Simulation summary

compound & symmetry & system & theory & remark & substitution energy [eV] \\
\hline
Co3Si & P63/mmc & Ga incorporated on the Si sublattice (GaSi), 1 in 6 & r²SCAN-L & doubtful: the cells may be in different spin or electronic states, so their differences needn't come from the stated change & 0.42 \\
MoHfAs & P31m & Ga incorporated on the As sublattice (GaAs) (9-fold site), 1 in 9 & HSE06 hybrid DFT & doubtful: it includes the strain energy of another functional's geometry & 1.60 \\
barium nitride hydride & P-3m1 & C incorporated on the N sublattice (CN), 1 in 9 & r2SCAN meta-GGA & - & 3.69 \\
Ga4PdRh3Y2 & C222 & La incorporated on the Y sublattice (LaY), 1 in 6 & GGA-PBEsol & - & 0.02 \\
Mo3HfSe2Te6 & P3m1 & Sb incorporated on the Te sublattice (SbTe) (site 6 of 6), 1 in 24 & r2SCAN meta-GGA & doubtful: it includes the strain energy of another functional's geometry & 1.11 \\
Mg3NbCo8 & P3m1 & Cu substituting for Mg (next to 12 Co, 3 Mg and 1 Nb), 1 in 9 & r²SCAN+rVV10 & doubtful: it includes the strain energy of another functional's geometry & 0.47 \\
Ge5Si2 & Cm & P substituting for Si (site 3 of 4), 1 in 12 & HSE06 hybrid DFT & doubtful: it includes the strain energy of another functional's geometry & 0.74 \\
Cd4PbS3Se2 & C2/m & Zn incorporated on the Cd sublattice (ZnCd) (next to 3 S and 3 Se), 1 in 12 & HSE06 hybrid DFT & - & 0.13 \\
anti-NiAs-type niobium mononitride & - & As incorporated on the Nb sublattice (AsNb), 1 in 24 & r2SCAN meta-GGA & - & 5.55 \\
Au2CaGe2 & I4/mmm & Al incorporated on the Ge sublattice (AlGe), 1 in 10 & vdW-DF3-opt2 & - & -0.46 \\
Hf3Zr3In & P63/m & Sc substituting for Zr, 1 in 12 & r2SCAN meta-GGA & - & -0.09 \\
Ga2AlPAs2 & C2 & Si substituting for Al, 1 in 6 & GGA-PBEsol & doubtful & 1.49 \\
Cd2Mg2S3Se & P3m1 & Hg incorporated on the Cd sublattice (HgCd) (next to 1 S and 3 Se), 1 in 8 & DFT-LDA & - & 0.80 \\
In7As2Sb5 & P1 & Cd incorporated on the In sublattice (CdIn) (site 1 of 7), 1 in 14 & r²SCAN+rVV10 & doubtful: it includes the strain energy of another functional's geometry & 0.67 \\
AlB2-type zirconium diboride & - & Gd incorporated on the Zr sublattice (GdZr), 1 in 8 & MACE-MPA-0 (machine-learned potential) & - & 1.86 \\
CuLuO2 & P63/mmc & Ti incorporated on the Lu sublattice (TiLu), 1 in 8 & r²SCAN+D3(BJ)-ATM & doubtful: the run may have ended in a false, metastable or unconverged electronic or spin state & 2.48 \\
L10 AuCu & P4/mmm & Lu substituting for Au, 1 in 16 & HSE06 hybrid DFT & - & -0.94 \\
rhombohedral nickel carbide & - & Br incorporated on the C sublattice (BrC), 1 in 8 & HSE06 hybrid DFT & doubtful: it includes the strain energy of another functional's geometry & 3.29 \\
stannite CdCu2SiTe4 & - & Pd incorporated on the Cd sublattice (PdCd), 1 in 4 & GGA-PBEsol & - & 0.64 \\
LiInSe2 & I41/amd & Te substituting for Se, 1 in 16 & GGA-PBEsol & - & 0.74 \\
bismuth oxytelluride & I4/mmm & Rh incorporated on the Bi sublattice (RhBi), 1 in 10 & r2SCAN meta-GGA & - & 1.72 \\
Ge2Sb4S3Te5 & Cm & In incorporated on the Ge sublattice (InGe) (site 2 of 2), 1 in 6 & DFT-LDA & doubtful: it includes the strain energy of another functional's geometry & 0.05 \\
PtCo2Te4 & I41/amd & Se incorporated on the Te sublattice (SeTe), 1 in 16 & HSE06 hybrid DFT & doubtful: it includes the strain energy of another functional's geometry & 0.03 \\
Co3SrGe2 & P6/mmm & As incorporated on the Ge sublattice (AsGe), 1 in 12 & DFT-LDA & doubtful: it includes the strain energy of another functional's geometry & -0.33 \\
Ni2PtMnN & P4/mmm & Cu incorporated on the Mn sublattice (CuMn), 1 in 8 & BEEF-vdW & doubtful: it includes the strain energy of another functional's geometry & 1.23 \\
HfNbCS & P-6m2 & Ta substituting for Nb, 1 in 8 & OFR2 & doubtful: it includes the strain energy of another functional's geometry & 0.24 \\
Al5InN3As3 & Cm & P incorporated on the As sublattice (PAs) (site 2 of 3), 1 in 9 & PET-OMat-S (machine-learned potential) & - & -0.50 \\
Al3Zr2Hf2 & P6/mmm & Ti incorporated on the Zr sublattice (TiZr), 1 in 12 & r²SCAN+SOC & doubtful: it includes the strain energy of another functional's geometry & 0.55 \\
AuK2P & Cmcm & Bi incorporated on the P sublattice (BiP), 1 in 8 & AM05 & doubtful: it includes the strain energy of another functional's geometry & 0.64 \\
W3NbSe8 & Imm2 & Fe incorporated on the W sublattice (FeW) (site 1 of 2), 1 in 6 & r2SCAN meta-GGA & doubtful: it includes the strain energy of another functional's geometry & 1.30 \\
Mg3HfAu4 & P4/mmm & Cd substituting for Mg (site 1 of 2), 1 in 12 & GGA-PBEsol & - & 0.75 \\
LiSr3Ru2O9 & P-3 & Ca substituting for Sr (site 1 of 2), 1 in 9 & HSE06 hybrid DFT & doubtful: it includes the strain energy of another functional's geometry & 0.41 \\